hexagonal BN, Pd replacing B by DD-RSH-CAM (remark: less sure for a partly filled d or f shell) → transition level above valence band (+1/0) 1.88 eV, transition level below conduction band (+1/0) 4.85 eV, transition level above valence band (0/-1) 3.39 eV, transition level below conduction band (0/-1) 3.34 eV, transition level above valence band (-1/-2) 5.12 eV, transition level below conduction band (-1/-2) 1.61 eV
Zn interstitial defect in hydrogenated amorphous silicon nitride with excess Si (SiN:H, 13 at.% H), averaged over the lowest-energy site in each cell by HSE06 on r²SCAN geometries (remark: not checked against measurements; the glass is a bond-switching model) → transition level above valence band (+2/0) 0.86 eV
monoclinic HfO2 in P21/c, Pb on Hf's site, in its lowest form at each charge by DFT-HSE06 (remark: not checked against measurements) → transition level above valence band (+1/0) 0.25 eV, pressure coefficient of the transition level's height above the valence band (+1/0) -5 meV/GPa, pressure coefficient of the transition level's depth below the conduction band (+1/0) 5 meV/GPa
extra copper atom in amorphous hydrogenated silicon carbide (a-SiC:H) with H content of 42%, averaged over the lowest-energy site in each cell by HSE06 on r²SCAN geometries (remark: not checked against measurements; the glass is a bond-switching model) → transition level above valence band (+1/0) 1.57 eV, transition level above valence band (0/-1) 1.81 eV
InGaZnO$_4$ in P2/m, no. 10, Cr replacing Ga, ordered cation distribution, stable (not metastable) configuration for each charge state by DFT-r2SCAN (remark: not checked against measurements) → transition level above valence band (+1/0) 1.45 eV, pressure coefficient of the transition level's height above the valence band (+1/0) -2 meV/GPa, pressure coefficient of the transition level's depth below the conduction band (+1/0) 22 meV/GPa
CdI2-type HfS$_2$, Sn replacing Hf by r²SCAN+rVV10 with HSE06 band edges (remark: a charge may not be stable) → transition level above valence band (0/-1) 1.51 eV, transition level below conduction band (0/-1) 0.35 eV, transition level above valence band (-1/-2) 1.64 eV, transition level below conduction band (-1/-2) 0.22 eV
N on O's site in amorphous In-Ga-Zn oxide (In:Ga:Zn = 3:1:1), at an O site originally bonded to In at 2.09 Å, In at 2.12 Å, In at 2.15 Å by DFT-HSE06 (remark: a learned potential made the glass; not checked against measurements, and a related check on crystals missed; one site in one model) → transition level above valence band (+1/-1) 1.93 eV
4H-SiC, B replacing Si complexed with interstitial O, ground-state configuration in each charge state by DD-r²SCAN (remark: not checked against measurements) → transition level above valence band (0/-1) 1.27 eV, pressure coefficient of the transition level's height above the valence band (0/-1) -15 meV/GPa, pressure coefficient of the transition level's depth below the conduction band (0/-1) 18 meV/GPa
wurtzite ZnO in P6$_3$mc, no. 186, Ti replacing Zn by HSE06 + a hydrogenic model with r²SCAN's band mass (remark: less sure for a partly filled d or f shell; the host's gap may be too narrow; this method missed its lab check) → transition level above valence band (+2/+1) 2.41 eV, transition level below conduction band (+2/+1) 0.13 eV, transition level above valence band (+1/0) 2.51 eV, transition level below conduction band (+1/0) 0.03 eV
β-Si$_3$N$_4$, interstitial Ti, spin magnetic moments of 2 and 3 μB in charge states +2 and +1, respectively by DD-r²SCAN → transition level above valence band (+2/+1) 3.34 eV, transition level below conduction band (+2/+1) 3.61 eV
an extra Mo atom in borosilicate glass with four B to 15 Si, mean over cells' lowest sites by DFT-r2SCAN (remark: not checked against measurements; the glass is a bond-switching model) → transition level above valence band (+2/+1) 1.92 eV, transition level above valence band (+1/0) 3.86 eV
N-for-O substitution in amorphous Ga-Zn oxide with 5 Ga to every 1 Zn, O site, first coordination shell in the undefected structure: 3 Ga at 1.85, 1.85, 1.89 Å by DFT-r2SCAN (remark: a learned potential made the glass; not checked against measurements, and a related check on crystals missed; one site in one model) → transition level above valence band (+1/-1) 1.23 eV
MgAl$_2$O$_4$ spinel in Fd$\bar{3}$m, no. 227, N replacing O by DD-RSH-CAM (remark: the host's gap may be too wide; this method missed its lab check) → transition level above valence band (+2/+1) 2.76 eV, transition level below conduction band (+2/+1) 6.48 eV, transition level above valence band (+1/0) 3.17 eV, transition level below conduction band (+1/0) 6.06 eV, transition level above valence band (0/-1) 4.27 eV, transition level below conduction band (0/-1) 4.96 eV
zinc-blende GaP in F-43m, interstitial Cu by DD-RSH-CAM (remark: a lower state may be missing; a less sure level; may be too deep; less sure for a partly filled d or f shell; this method missed its lab check) → transition level above valence band (+1/0) 2.19 eV, transition level below conduction band (+1/0) 0.13 eV
rhombohedral BaTiO$_3$, interstitial Ar by G0W0 from r²SCAN + r²SCAN relaxation energies (remark: the carriers may be the host's own; a lower state may be missing; the guest may have taken a host atom's site; the host's gap is unsure; the carriers probably lie mostly on the host's atoms; not converged with the cell's size; not checked against measurements) → transition level above valence band (+3/+2) 0.44 eV
N-for-O substitution in amorphous In-Zn oxide with 1 In to every 2 Zn, per-site values, averaged by DFT-HSE06 (remark: a learned potential made the glass; not checked against measurements, and a related check on crystals missed) → transition level above valence band (+1/-1) 1.58 eV